Relaxed structures from a DFT study of one N2 molecule in amorphous GeS2

They can include metastable forms, forms that only their symmetry keeps from distorting, and reference structures, such as a clean host or a free molecule. Many lattices were held, and may come from another functional. Learned potentials proposed many of the starting structures, and made any amorphous part.

A cell of the film with one added N2 (34 Ge, 2 N and 68 S atoms), relaxed in r2SCAN+rVV10:
104
Lattice="14.2272 -0.506 -0.2694 -0.4962 14.2241 -0.0402 -0.2698 -0.0432 13.937" pbc="T T T"
Ge 9.966 1.581 0.125
Ge 12.734 3.409 0.124
Ge 6.927 1.355 0.335
Ge 2.56 8.954 0.289
S 8.607 10.05 0.681
S 13.505 1.411 0.751
S 4.814 1.407 0.933
S -0.067 5.487 1.086
S 8.674 6.274 1.106
S 11.707 12.417 1.096
S 10.883 3.438 1.338
S 11.814 8.696 1.324
Ge 11.02 6.133 1.467
S 5.771 8.059 1.537
S 5.636 11.8 1.668
Ge 7.995 8.2 1.846
S 8.425 1.034 1.852
S 5.446 4.853 1.98
Ge -0.477 13.596 2.339
S 2.722 9.555 2.422
Ge 12.052 10.686 2.402
Ge 4.918 9.837 2.514
Ge 4.585 2.905 2.58
S 2.375 2.586 2.696
S -0.061 11.488 3.183
S 2.129 6.184 3.664
S 11.429 6.181 3.772
Ge 6.02 12.19 3.808
S 13.68 3.315 3.955
S 8.35 8.422 4.028
S 8.176 12.637 4.022
S 12.269 -0.023 4.054
Ge 6.242 4.829 4.091
Ge 1.671 4.068 4.197
S 10.833 10.599 4.279
S 8.425 4.62 4.387
S 4.667 13.801 4.516
S 5.56 2.762 4.566
Ge 9.479 6.588 4.637
S 5.425 10.21 4.649
N -0.172 8.88 5.067
Ge 13.259 1.597 5.311
S 5.458 6.493 5.362
Ge 11.501 12.398 5.379
Ge 3.275 6.108 5.577
N 13.599 8.688 5.763
S 8.297 1.247 6.086
Ge 8.158 13.262 6.142
S 2.622 4.062 6.22
S 13.385 11.925 6.464
S 0.855 1.275 6.582
S 11.575 2.263 6.596
Ge 4.816 13.391 6.695
S 9.553 7.371 6.764
S 13.065 5.756 6.926
S 2.549 7.742 6.924
S 2.9 12.327 7.01
S 10.089 12.726 7.092
S 6.601 12.178 7.304
S 13.572 13.678 7.494
S 7.011 4.015 7.636
Ge 7.197 1.818 7.915
Ge 12.434 3.851 7.901
S 5.133 0.952 8.033
Ge 11.246 6.561 7.951
S 5.782 8.273 8.265
Ge 3.809 7.405 8.72
S 10.705 4.66 9.046
S 3.833 5.221 9.143
S 0.854 10.996 9.203
Ge 2.731 12.199 9.219
S -0.132 3.321 9.252
S 12.042 8.192 9.301
S 8.631 9.23 9.4
Ge 5.939 4.592 9.509
S 8.491 1.326 9.698
S 4.693 11.499 10.044
Ge 6.941 7.989 10.135
S 2.675 -0.119 10.281
S 2.703 8.348 10.404
S 5.23 2.847 10.731
S 7.36 5.851 10.687
Ge 10.385 8.75 10.683
S 0.213 11.15 11.14
S 13.377 -0.12 11.184
Ge 7.056 1.737 11.325
Ge -0.26 4.099 11.308
S 0.107 6.272 11.262
Ge 4.174 9.738 11.292
Ge 0.502 13.337 11.496
S 11.926 3.287 11.912
S 6.062 8.83 11.994
S 10.942 10.492 11.993
S 9.822 7.347 12.331
S 6.54 -0.077 12.492
S 1.372 3.109 12.464
S 7.775 2.988 13.091
Ge 0.192 1.338 13.185
S 3.327 10.58 13.165
Ge 0.598 6.666 13.383
Ge 10.127 9.182 13.608
S 1.029 13.834 13.642
S 0.133 8.817 13.703
S 2.796 6.773 13.813

A cell of the film with one added N2 (34 Ge, 2 N and 68 S atoms), relaxed in r2SCAN+rVV10:
104
Lattice="14.2272 -0.506 -0.2694 -0.4962 14.2241 -0.0402 -0.2698 -0.0432 13.937" pbc="T T T"
Ge 9.871 1.581 0.086
Ge 12.783 3.217 0.177
Ge 2.519 8.917 0.189
Ge 6.811 1.473 0.337
S 8.634 10.075 0.71
S 13.561 1.201 0.773
S 4.72 1.527 1.002
S -0.083 5.404 1.08
S 8.677 6.33 1.151
S 11.878 8.583 1.306
S 10.905 3.29 1.357
Ge 11.028 6.1 1.537
S 5.766 8.137 1.534
S 5.545 11.892 1.626
S 8.326 1.083 1.821
Ge 7.998 8.251 1.898
S 5.399 4.952 2.028
S -0.314 12.165 2.106
S 2.694 9.482 2.373
Ge 4.897 9.918 2.478
Ge 4.507 3.026 2.647
S 2.3 2.704 2.739
Ge 12.582 10.201 2.79
S 2.051 6.316 3.635
S 10.717 10.973 3.719
Ge 1.209 11.421 3.72
S 11.402 6.225 3.85
Ge 5.961 12.294 3.765
S 12.017 0.215 3.922
S 13.572 3.492 3.879
S 8.11 12.747 3.98
Ge 6.179 4.946 4.143
S 8.339 8.505 4.076
Ge 1.56 4.212 4.191
S 8.361 4.712 4.434
S -0.237 9.698 4.405
S 4.664 13.943 4.468
S 5.461 2.9 4.647
S 5.358 10.317 4.614
Ge 9.452 6.659 4.692
Ge 11.427 12.561 5.103
Ge 13.095 1.739 5.173
S 5.374 6.628 5.373
Ge 3.181 6.257 5.556
S 13.384 12.003 6.031
S 8.295 1.336 6.102
Ge 8.147 13.344 6.115
S 2.48 4.237 6.23
S 0.737 1.396 6.35
S 11.508 2.408 6.575
Ge 4.806 13.494 6.642
S 9.55 7.424 6.82
S 2.502 7.93 6.889
S 2.921 12.355 6.872
S 10.101 12.69 6.929
S 13.088 5.844 6.966
S 13.569 13.688 7.202
S 6.577 12.27 7.269
S 6.975 4.117 7.628
Ge 7.155 1.915 7.908
Ge 12.445 3.916 7.91
S 5.091 1.038 7.998
Ge 11.258 6.614 7.994
S 5.762 8.407 8.268
Ge 3.772 7.539 8.672
S 3.773 5.348 9.04
S 10.74 4.721 9.104
S 0.789 11.024 9.055
Ge 2.649 12.247 9.064
S -0.168 3.285 9.231
S 12.064 8.229 9.357
S 8.679 9.214 9.413
Ge 5.86 4.702 9.476
S 8.405 1.479 9.733
S 2.558 -0.042 10.027
S 4.577 11.611 10.022
Ge 6.91 8.085 10.144
N 8.386 12.442 10.342
S 2.673 8.412 10.403
S 5.113 2.974 10.691
S 7.228 5.942 10.731
Ge 10.405 8.752 10.743
S 0.296 11.145 11.042
S 13.387 -0.171 11.184
Ge 6.927 1.875 11.325
Ge -0.27 4.015 11.311
S 0.078 6.196 11.251
Ge 4.123 9.833 11.263
N 8.126 12.181 11.392
Ge 0.545 13.346 11.388
S 11.949 3.144 11.962
S 6.057 9.025 11.971
S 11.015 10.472 12.064
S 9.803 7.359 12.384
S 6.314 0.081 12.477
S 1.379 3.064 12.458
S 7.686 3.085 13.099
Ge 0.259 1.245 13.179
S 3.278 10.599 13.177
Ge 0.568 6.582 13.368
S 1.216 13.82 13.473
S 0.1 8.753 13.632
Ge 10.155 9.183 13.672
S 2.781 6.739 13.783

A cell of the film with one added N2 (34 Ge, 2 N and 68 S atoms), relaxed in r2SCAN+rVV10:
104
Lattice="14.2272 -0.506 -0.2694 -0.4962 14.2241 -0.0402 -0.2698 -0.0432 13.937" pbc="T T T"
Ge 9.852 1.649 0.044
Ge 12.777 3.245 0.173
Ge 2.507 8.919 0.18
Ge 6.82 1.486 0.3
S 8.57 10.066 0.695
N 10.986 12.332 0.716
S 13.586 1.246 0.774
S 4.721 1.516 0.934
N 10.506 13.303 0.973
S -0.089 5.426 1.08
S 8.674 6.324 1.124
S 11.86 8.638 1.261
S 10.905 3.319 1.357
Ge 11.029 6.127 1.516
S 5.737 8.114 1.527
S 5.526 11.877 1.615
S 8.331 1.132 1.794
Ge 7.97 8.232 1.878
S 5.394 4.936 1.988
S -0.276 12.181 2.241
S 2.683 9.468 2.367
Ge 4.884 9.903 2.47
Ge 4.514 2.999 2.595
S 2.311 2.659 2.714
Ge 12.587 10.179 2.818
S 2.076 6.268 3.617
S 11.395 6.263 3.831
S 10.732 10.892 3.819
Ge 1.222 11.327 3.821
Ge 5.958 12.277 3.751
S 13.594 3.459 3.894
S 12.039 0.18 3.956
S 8.111 12.726 3.95
Ge 6.186 4.92 4.1
S 8.31 8.493 4.056
Ge 1.587 4.165 4.175
S 8.369 4.7 4.391
S -0.252 9.598 4.396
S 4.651 13.912 4.463
S 5.489 2.861 4.585
S 5.356 10.3 4.603
Ge 9.435 6.657 4.677
Ge 11.438 12.529 5.142
Ge 13.113 1.714 5.199
S 5.39 6.589 5.356
Ge 3.2 6.211 5.542
S 8.293 1.312 6.065
S 13.382 11.969 6.089
Ge 8.146 13.322 6.087
S 2.518 4.184 6.209
S 0.748 1.366 6.386
S 11.511 2.402 6.575
Ge 4.807 13.468 6.637
S 9.499 7.408 6.814
S 13.052 5.865 6.949
S 2.484 7.877 6.862
S 2.923 12.333 6.892
S 10.087 12.684 6.943
S 6.585 12.243 7.247
S 13.573 13.665 7.242
S 6.979 4.086 7.588
Ge 7.169 1.889 7.882
Ge 12.432 3.933 7.9
S 5.103 1.015 7.984
Ge 11.22 6.623 7.983
S 5.726 8.41 8.238
Ge 3.75 7.524 8.656
S 3.787 5.335 9.05
S 10.725 4.725 9.097
S 0.785 11.043 9.07
Ge 2.661 12.245 9.088
S -0.167 3.32 9.22
S 12.003 8.262 9.329
Ge 5.883 4.687 9.442
S 8.593 9.323 9.419
S 8.428 1.427 9.696
S 2.582 -0.04 10.049
S 4.587 11.59 10.034
Ge 6.881 8.083 10.105
S 2.626 8.416 10.36
S 7.305 5.941 10.627
S 5.142 2.952 10.652
Ge 10.338 8.804 10.703
S 0.259 11.175 11.046
S 13.391 -0.125 11.172
S 0.03 6.23 11.248
Ge 4.095 9.803 11.248
Ge 6.964 1.864 11.294
Ge -0.279 4.044 11.3
Ge 0.536 13.372 11.391
S 11.946 3.15 11.956
S 5.983 8.907 11.964
S 10.911 10.539 12.013
S 9.775 7.403 12.35
S 1.382 3.102 12.442
S 6.42 0.057 12.456
S 7.651 3.128 13.062
Ge 0.263 1.285 13.171
S 3.265 10.593 13.157
Ge 0.545 6.602 13.361
S 1.189 13.838 13.483
S 0.087 8.772 13.634
Ge 10.112 9.231 13.641
S 2.762 6.743 13.754

A cell of the film with one added N2 (34 Ge, 2 N and 68 S atoms), relaxed in r2SCAN+rVV10:
104
Lattice="14.2272 -0.506 -0.2694 -0.4962 14.2241 -0.0402 -0.2698 -0.0432 13.937" pbc="T T T"
Ge 10.318 9.259 -0.17
Ge 9.941 1.522 0.143
Ge 2.484 8.909 0.14
Ge 12.824 3.189 0.205
Ge 6.873 1.469 0.312
S 13.634 1.18 0.8
S 4.761 1.555 0.921
S 8.597 10.124 0.902
S -0.061 5.409 1.059
S 8.747 6.395 1.327
S 11.878 8.601 1.293
S 10.946 3.26 1.375
S 5.786 8.111 1.61
S 5.481 11.891 1.591
Ge 11.076 6.166 1.78
S -0.322 12.202 1.787
S 8.335 1.12 1.854
S 5.444 4.952 2.007
Ge 7.996 8.288 2.088
S 2.662 9.474 2.324
Ge 4.865 9.912 2.45
Ge 4.536 3.023 2.594
Ge 12.635 10.308 2.64
S 2.327 2.712 2.682
Ge 1.291 11.599 3.384
S 10.768 11.116 3.533
S 2.136 6.318 3.594
Ge 5.926 12.287 3.726
S 12.013 0.331 3.833
S 13.607 3.597 3.851
S 8.088 12.683 3.924
Ge 1.607 4.223 4.144
Ge 6.201 4.919 4.13
S 11.394 6.375 4.093
S -0.107 9.908 4.236
S 8.323 8.539 4.277
S 8.381 4.696 4.431
S 4.664 13.944 4.455
S 5.479 2.868 4.598
S 5.297 10.323 4.587
Ge 9.387 6.654 4.875
Ge 11.459 12.658 4.982
Ge 13.081 1.837 5.114
S 5.422 6.591 5.391
Ge 3.226 6.237 5.537
S 13.458 12.14 5.848
S 8.271 1.305 6.041
Ge 8.15 13.321 6.046
S 2.521 4.215 6.185
S 0.727 1.528 6.302
N 11.421 9.546 6.406
S 11.471 2.433 6.517
N 12.38 8.999 6.55
Ge 4.805 13.458 6.623
S 2.924 12.302 6.824
S 10.143 12.741 6.821
S 2.484 7.875 6.868
S 9.29 7.145 7.083
S 12.977 5.835 7.167
S 6.599 12.249 7.237
S -0.134 0.04 7.413
S 7.006 4.052 7.616
Ge 7.159 1.849 7.877
S 5.083 0.999 7.974
Ge 12.385 3.835 7.974
Ge 11.098 6.467 8.205
S 5.704 8.417 8.255
Ge 3.737 7.505 8.665
S 0.712 11.038 9.016
Ge 2.606 12.216 9.011
S 3.799 5.316 9.069
S -0.209 3.188 9.237
S 10.662 4.509 9.219
Ge 5.9 4.668 9.456
S 8.551 9.379 9.512
S 11.901 8.044 9.612
S 8.418 1.319 9.67
S 2.536 -0.06 9.966
S 4.527 11.583 9.995
Ge 6.846 8.094 10.128
S 2.581 8.415 10.339
S 7.306 5.954 10.63
S 5.189 2.938 10.694
Ge 10.22 8.777 10.854
S 0.28 11.137 11.02
S 13.409 -0.2 11.239
S 0.108 6.125 11.203
Ge 4.048 9.807 11.226
Ge 7.005 1.81 11.297
Ge -0.263 3.95 11.309
Ge 0.569 13.333 11.38
S 11.973 3.098 11.997
S 5.915 8.896 11.98
S 10.86 10.511 12.141
S 1.416 3.043 12.444
S 6.415 0.028 12.479
S 9.573 7.418 12.504
S 7.792 3.034 13.049
S 3.228 10.599 13.139
Ge 0.323 1.226 13.201
Ge 0.578 6.547 13.318
S 1.325 13.826 13.432
S 0.075 8.714 13.564
S 2.789 6.744 13.741

A cell of the film with one added N2 (34 Ge, 2 N and 68 S atoms), relaxed in r2SCAN+rVV10:
104
Lattice="14.2272 -0.506 -0.2694 -0.4962 14.2241 -0.0402 -0.2698 -0.0432 13.937" pbc="T T T"
Ge 9.818 1.539 0.249
Ge 2.513 8.86 0.213
Ge 6.748 1.534 0.274
Ge 12.667 3.201 0.333
S 8.601 10.171 0.621
S 13.508 1.186 0.827
S 4.627 1.641 0.835
S 8.616 6.401 0.987
S 11.783 8.617 1.207
S -0.198 5.375 1.305
Ge 10.948 6.124 1.406
S 5.749 8.184 1.444
S 10.812 3.264 1.54
S 5.479 11.927 1.621
Ge 7.977 8.316 1.775
S 8.129 1.127 1.877
S 5.327 4.977 1.963
S -0.261 12.115 2.072
S 2.718 9.425 2.397
Ge 4.896 9.929 2.46
Ge 4.454 3.038 2.576
Ge 12.592 10.169 2.72
S 2.259 2.667 2.802
S 2.066 6.275 3.624
S 11.354 6.331 3.711
S 10.745 10.976 3.656
Ge 1.221 11.33 3.713
Ge 5.948 12.294 3.755
S 8.113 12.699 3.925
S 12.11 0.19 3.973
Ge 6.217 4.905 4.027
S 8.32 8.549 3.954
S 13.569 3.489 4.086
S 8.406 4.706 4.227
Ge 1.569 4.195 4.266
S -0.27 9.623 4.342
S 5.51 2.853 4.522
S 4.645 13.908 4.515
Ge 9.394 6.689 4.582
S 5.374 10.306 4.593
Ge 11.476 12.505 5.092
Ge 13.098 1.688 5.324
S 5.487 6.583 5.292
Ge 3.292 6.269 5.487
S 8.286 1.242 6.029
S 13.425 11.93 6.034
Ge 8.17 13.262 6.066
S 2.58 4.283 6.258
S 0.733 1.363 6.532
S 12.569 5.668 6.649
S 11.432 2.196 6.708
S 9.305 7.402 6.744
S 2.782 8.089 6.687
Ge 4.835 13.451 6.685
S 10.116 12.606 6.895
S 2.956 12.306 6.951
S 6.615 12.212 7.261
S 13.567 13.57 7.274
S 7.135 4.042 7.5
Ge 7.233 1.853 7.875
Ge 12.188 3.883 7.943
Ge 11.009 6.603 7.923
S 5.157 1.01 8.03
S 5.881 8.598 8.172
Ge 3.942 7.645 8.545
N 0.509 7.225 8.619
S 4.01 5.444 8.894
N 1.054 6.292 8.892
S 13.872 2.941 9.082
Ge 2.68 12.251 9.148
S 10.565 4.77 9.18
S 11.986 8.233 9.181
S 0.826 11.016 9.154
Ge 6.085 4.779 9.325
S 8.698 9.506 9.37
S 8.497 1.403 9.691
S 2.558 -0.015 10.044
Ge 7.019 8.22 10.034
S 4.616 11.671 10.128
S 2.81 8.403 10.322
S 7.517 6.068 10.452
S 5.298 3.114 10.616
Ge 10.425 8.888 10.629
S 0.268 11.209 11.115
S 13.359 -0.095 11.174
Ge 13.707 3.642 11.17
Ge 7.04 1.908 11.278
Ge 4.206 9.812 11.265
Ge 0.518 13.423 11.407
S -0.427 6.354 11.589
S 6.128 8.954 11.935
S 11.025 10.597 11.977
S 11.758 3.106 12.129
S 9.787 7.491 12.252
S 6.342 0.132 12.411
S 1.208 3.23 12.513
S 7.773 3.085 13.087
Ge 0.183 1.336 13.192
S 3.284 10.517 13.168
S 1.178 13.943 13.481
Ge 0.383 6.608 13.608
Ge 10.121 9.301 13.559
S 2.637 6.66 13.762
S 0.055 8.806 13.879

A cell of the film with one added N2 (34 Ge, 2 N and 68 S atoms), relaxed in r2SCAN+rVV10:
104
Lattice="14.2272 -0.506 -0.2694 -0.4962 14.2241 -0.0402 -0.2698 -0.0432 13.937" pbc="T T T"
Ge 10.371 9.215 -0.135
Ge 9.986 1.478 0.174
Ge 12.873 3.145 0.238
Ge 2.533 8.863 0.177
Ge 6.92 1.432 0.338
S 13.686 1.134 0.821
S 4.808 1.513 0.944
S 8.637 10.078 0.921
S -0.013 5.363 1.098
S 11.919 8.55 1.334
S 10.997 3.213 1.412
S 8.795 6.348 1.35
S 5.836 8.06 1.646
S 5.522 11.841 1.626
Ge 11.121 6.105 1.818
S -0.251 12.132 1.769
S 8.378 1.083 1.884
S 5.491 4.904 2.034
Ge 8.049 8.242 2.114
S 2.712 9.419 2.363
Ge 4.916 9.86 2.488
Ge 4.584 2.976 2.621
S 2.375 2.663 2.715
Ge 12.695 10.27 2.65
Ge 1.356 11.556 3.383
S 10.83 11.108 3.521
S 2.204 6.27 3.622
Ge 5.971 12.239 3.759
S 12.063 0.31 3.87
S 13.663 3.569 3.888
S 8.134 12.637 3.944
S 11.436 6.317 4.132
Ge 1.663 4.179 4.176
Ge 6.251 4.871 4.156
S 8.387 8.504 4.299
S -0.056 9.89 4.27
S 8.43 4.655 4.456
S 4.716 13.898 4.49
S 5.53 2.821 4.624
S 5.347 10.274 4.624
Ge 9.431 6.613 4.911
Ge 11.522 12.624 4.997
Ge 13.128 1.814 5.155
S 5.48 6.542 5.423
Ge 3.284 6.194 5.57
S 13.52 12.11 5.867
S 8.331 1.256 6.07
Ge 8.208 13.27 6.066
S 2.578 4.172 6.217
S 0.767 1.505 6.354
N 11.384 9.454 6.358
S 11.517 2.424 6.551
N 12.394 9.057 6.608
Ge 4.866 13.408 6.656
S 10.2 12.678 6.835
S 2.543 7.832 6.902
S 2.989 12.245 6.856
S 9.323 7.095 7.121
S 13.027 5.827 7.191
S 6.662 12.199 7.263
S -0.098 0.004 7.444
S 7.068 4.003 7.647
Ge 7.223 1.8 7.909
S 5.148 0.948 8.011
Ge 12.442 3.825 8.002
Ge 11.149 6.453 8.235
S 5.76 8.379 8.293
Ge 3.795 7.462 8.7
S 0.767 10.992 9.045
Ge 2.663 12.165 9.043
S 3.863 5.272 9.1
S -0.154 3.176 9.266
S 10.729 4.498 9.261
Ge 5.965 4.625 9.489
S 11.952 8.044 9.624
S 8.598 9.35 9.554
S 8.486 1.276 9.701
S 2.592 -0.103 9.979
S 4.579 11.538 10.039
Ge 6.9 8.056 10.169
S 2.634 8.369 10.372
S 5.254 2.895 10.726
S 7.37 5.914 10.659
Ge 10.276 8.753 10.887
S 0.331 11.103 11.047
S 0.134 6.105 11.245
S 13.464 -0.229 11.252
Ge 7.07 1.765 11.325
Ge -0.221 3.928 11.342
Ge 4.098 9.758 11.266
Ge 0.623 13.301 11.394
S 12.018 3.06 12.031
S 5.962 8.844 12.022
S 10.914 10.479 12.184
S 6.482 -0.016 12.51
S 1.462 3.02 12.47
S 9.639 7.379 12.528
S 7.849 2.994 13.078
Ge 0.375 1.195 13.217
S 3.275 10.553 13.176
Ge 0.62 6.509 13.359
S 1.382 13.799 13.445
S 0.121 8.676 13.615
S 2.835 6.699 13.768

A cell of the film with one added N2 (34 Ge, 2 N and 68 S atoms), relaxed in r2SCAN+rVV10:
104
Lattice="13.929 0.1517 0.3745 0.147 13.489 0.2666 0.3714 0.2651 14.7419" pbc="T T T"
S 8.232 0.41 0.32
Ge 8.778 6.293 0.478
Ge 6.297 1.284 0.727
S 12.009 2.148 1.003
S 3.104 2.837 1.024
S 1.483 10.843 0.983
S 10.05 7.819 1.512
S 4.729 5.809 1.74
Ge 2.691 6.705 1.845
S 13.188 8.419 2.167
S 8.336 5.014 2.268
Ge 0.951 9.447 2.628
S 1.046 0.768 2.652
S 1.294 5.2 2.713
Ge 12.777 1.095 2.823
S 5.995 1.865 2.868
S 11.876 5.056 2.855
S 11.805 12.661 2.861
Ge 10.006 6.241 3.095
S 2.82 8.4 3.281
Ge 13.396 6.566 3.377
S 7.186 8.847 3.354
S 4.858 11.735 4.135
S 8.145 12.435 4.215
S 10.717 9.818 4.263
S 6.034 7.502 4.403
Ge 6.187 13.522 4.356
S 3.112 2.994 4.503
S 0.452 10.62 4.476
Ge 6.815 10.692 4.552
Ge 12.258 11.375 4.613
Ge 1.363 1.642 4.683
S 11.997 1.843 4.804
S 9.621 6.741 5.235
S 13.489 3.051 5.516
S 13.318 7.198 5.514
Ge 11.318 8.147 5.585
S 5.804 0.999 6.103
S 2.104 13.331 6.129
S 5.449 4.702 6.168
Ge 3.41 3.844 6.534
S 11.714 12.404 6.542
Ge 6.211 8.098 6.584
S 7.195 10.073 6.672
S 1.921 5.484 6.844
Ge 3.791 0.516 6.94
S 4.081 8.575 7.137
S 9.601 3.898 7.785
S 11.261 8.6 7.764
S 7.434 6.889 8.032
Ge 11.609 10.768 8.038
S 3.224 2.319 8.154
Ge 3.08 6.892 8.154
S 4.457 12.105 8.227
Ge 6.072 5.146 8.257
S 8.364 0.445 8.886
S 13.688 10.795 9.099
Ge 8.52 2.619 9.269
S 12.739 4.435 9.3
S 1.473 7.912 9.348
S 11.962 0.74 9.363
S 6.45 3.372 9.542
S 4.354 5.721 9.534
S 10.085 10.99 9.602
Ge 10.573 4.582 9.684
Ge 13.716 12.827 9.759
Ge 3.147 11.774 9.988
S 9.846 6.577 10.337
S 1.575 13.425 10.311
S 1.715 4.517 10.447
Ge 10.203 13.09 10.363
Ge 2.585 9.417 10.577
S 4.602 8.636 10.957
S 9.777 3.002 11.06
Ge 13.505 4.579 11.4
S 7.509 10.07 11.612
S 4.469 12.3 11.732
S 3.742 2.193 12.137
S 13.067 6.598 12.243
Ge 5.372 10.307 12.202
S 12.865 2.627 12.326
Ge 10.847 6.749 12.331
Ge 2.688 4.139 12.397
S 1.421 9.945 12.426
S 10.337 13.162 12.504
S 4.306 5.562 12.93
S 10.653 8.887 12.9
Ge 8.096 12.837 13.442
Ge 8.525 9.354 13.493
S 10.208 5.21 13.81
S 1.095 4.379 13.959
S 1.377 0.586 14.114
N 12.9 11.949 14.081
Ge 3.439 1.497 14.222
Ge 14.022 2.56 14.241
S 7.436 7.514 14.184
Ge 2.706 9.642 14.253
S 6.794 3.533 14.405
S 4.922 9.985 14.355
S 2.196 7.526 14.617
Ge 4.878 4.547 14.849
N 12.463 11.177 14.753
S 8.613 10.999 14.901
S 5.191 13.575 15.064

A cell of the film with one added N2 (34 Ge, 2 N and 68 S atoms), relaxed in r2SCAN+rVV10:
104
Lattice="13.929 0.1517 0.3745 0.147 13.489 0.2666 0.3714 0.2651 14.7419" pbc="T T T"
S 8.289 0.467 0.318
Ge 8.75 6.326 0.496
Ge 6.32 1.281 0.694
S 1.338 10.824 0.935
S 12.071 2.145 1.009
S 3.121 2.815 0.982
S 10.029 7.828 1.552
S 4.697 5.81 1.718
Ge 2.651 6.691 1.795
S 13.151 8.377 2.162
S 8.277 5.049 2.272
S 1.121 0.731 2.624
Ge 0.908 9.423 2.607
S 1.267 5.179 2.684
Ge 12.849 1.047 2.794
S 5.931 1.817 2.83
S 11.86 12.624 2.813
S 11.816 5.026 2.883
Ge 9.962 6.239 3.126
S 2.802 8.4 3.215
S 7.156 8.794 3.343
Ge 13.359 6.526 3.374
S 4.847 11.698 4.135
S 8.137 12.389 4.154
S 10.709 9.807 4.266
Ge 6.186 13.481 4.327
S 6.019 7.46 4.423
S 3.16 3.009 4.486
S 0.441 10.581 4.474
Ge 6.809 10.653 4.524
Ge 1.43 1.63 4.648
Ge 12.257 11.362 4.599
S 12.08 1.782 4.782
N 8.826 3.29 4.799
N 8.612 2.201 4.876
S 9.602 6.745 5.27
S 13.549 3.026 5.473
S 13.305 7.17 5.51
Ge 11.312 8.139 5.593
S 5.831 0.966 6.079
S 2.142 13.322 6.11
S 5.501 4.677 6.194
Ge 3.448 3.842 6.527
S 11.698 12.405 6.515
Ge 6.221 8.091 6.593
S 7.215 10.059 6.647
S 1.957 5.488 6.817
Ge 3.823 0.505 6.931
S 4.098 8.591 7.152
S 11.28 8.608 7.77
S 9.587 3.901 7.886
Ge 11.609 10.78 8.026
S 3.251 2.313 8.139
Ge 3.086 6.903 8.146
S 7.439 6.898 8.06
S 4.486 12.111 8.246
Ge 6.086 5.149 8.29
S 8.353 0.447 9.044
S 13.703 10.833 9.061
S 11.958 0.764 9.317
S 12.717 4.473 9.343
S 1.462 7.926 9.319
Ge 8.511 2.628 9.38
S 4.348 5.732 9.538
S 6.441 3.393 9.612
S 10.1 11.007 9.602
Ge 13.725 12.863 9.728
Ge 10.561 4.602 9.772
Ge 3.141 11.789 9.983
S 1.581 13.459 10.283
S 1.711 4.547 10.437
S 9.835 6.607 10.389
Ge 10.262 13.087 10.42
Ge 2.549 9.437 10.567
S 4.56 8.651 10.977
S 9.772 3.028 11.162
Ge 13.511 4.614 11.432
S 7.476 10.098 11.638
S 4.434 12.31 11.747
S 3.767 2.209 12.088
Ge 5.335 10.317 12.227
S 12.88 2.645 12.328
S 13.069 6.629 12.287
Ge 2.714 4.151 12.367
Ge 10.847 6.794 12.375
S 1.357 9.97 12.4
S 10.499 13.055 12.559
S 4.327 5.572 12.913
S 10.648 8.934 12.943
Ge 8.207 12.881 13.431
Ge 8.51 9.394 13.516
S 10.204 5.249 13.844
S 1.125 4.378 13.936
S 1.414 0.577 14.065
Ge 3.477 1.489 14.166
Ge 14.06 2.554 14.224
S 7.418 7.554 14.194
Ge 2.63 9.642 14.228
S 6.814 3.547 14.401
S 4.847 9.994 14.373
S 2.15 7.512 14.568
Ge 4.887 4.545 14.827
S 8.591 11.039 14.925
S 5.243 13.567 14.974

A cell of the film with one added N2 (34 Ge, 2 N and 68 S atoms), relaxed in r2SCAN+rVV10:
104
Lattice="13.929 0.1517 0.3745 0.147 13.489 0.2666 0.3714 0.2651 14.7419" pbc="T T T"
S 8.294 0.499 0.334
Ge 8.743 6.32 0.505
Ge 6.319 1.289 0.739
S 11.991 2.108 0.973
S 1.334 10.852 0.956
S 3.092 2.786 1.054
S 10.111 7.773 1.512
S 4.701 5.804 1.774
Ge 2.676 6.733 1.836
S 13.161 8.392 2.172
S 8.34 5 2.273
Ge 0.907 9.45 2.626
S 1.011 0.71 2.652
S 1.309 5.215 2.725
Ge 12.745 1.049 2.79
S 11.8 12.607 2.795
S 5.986 1.857 2.879
S 11.89 5.006 2.869
Ge 10.028 6.202 3.096
S 2.812 8.451 3.245
Ge 13.388 6.542 3.38
S 7.243 8.882 3.372
S 10.69 9.804 4.241
S 4.895 11.722 4.175
S 8.174 12.473 4.275
S 6.017 7.573 4.376
Ge 6.197 13.528 4.385
S 3.042 2.967 4.486
S 0.408 10.605 4.485
Ge 6.868 10.709 4.593
Ge 12.22 11.37 4.589
Ge 1.314 1.591 4.679
S 11.936 1.808 4.757
S 9.632 6.721 5.23
S 13.431 2.99 5.505
S 13.312 7.191 5.511
Ge 11.315 8.148 5.568
S 5.783 1.042 6.109
S 5.357 4.745 6.072
S 2.096 13.3 6.138
Ge 3.347 3.85 6.499
S 11.653 12.421 6.5
Ge 6.221 8.09 6.576
S 7.227 10.053 6.708
Ge 3.778 0.525 6.941
S 1.88 5.498 6.864
S 4.097 8.563 7.158
S 9.695 3.903 7.746
S 11.272 8.631 7.739
S 7.451 6.811 7.961
Ge 11.634 10.795 8.007
S 3.173 2.334 8.131
Ge 6.05 5.096 8.153
Ge 3.086 6.878 8.167
S 4.481 12.121 8.225
S 8.467 0.428 8.935
S 13.772 10.842 8.957
Ge 8.578 2.624 9.204
S 6.435 3.191 9.246
S 12.034 0.769 9.291
S 12.808 4.424 9.323
S 1.481 7.906 9.361
S 4.377 5.666 9.501
Ge 10.639 4.612 9.65
S 10.219 11 9.673
Ge 13.791 12.855 9.672
Ge 3.174 11.766 9.983
S 10.053 6.672 10.232
S 1.614 13.423 10.306
Ge 10.333 13.113 10.403
S 1.725 4.539 10.495
Ge 2.574 9.424 10.592
S 9.744 3.096 11.036
S 4.571 8.615 11.019
Ge 13.513 4.58 11.441
N 7.066 6.408 11.355
N 7.164 5.343 11.665
S 7.497 10.089 11.693
S 4.484 12.295 11.73
S 3.77 2.205 12.153
Ge 5.352 10.299 12.246
S 12.883 2.601 12.31
Ge 10.837 6.779 12.325
Ge 2.676 4.123 12.439
S 13.056 6.555 12.379
S 1.374 9.986 12.413
S 10.52 13.164 12.547
S 10.631 8.903 12.938
S 4.231 5.576 13.02
Ge 8.235 12.912 13.438
Ge 8.519 9.411 13.583
S 10.004 5.246 13.71
S 1.083 4.331 14.001
S 1.398 0.556 14.095
Ge 3.462 1.472 14.224
Ge 14.019 2.516 14.234
Ge 2.63 9.669 14.254
S 6.775 3.549 14.443
S 7.367 7.683 14.441
S 4.846 10.025 14.396
S 2.158 7.544 14.614
Ge 4.847 4.527 14.9
S 8.7 11.097 14.933
S 5.242 13.564 15.039
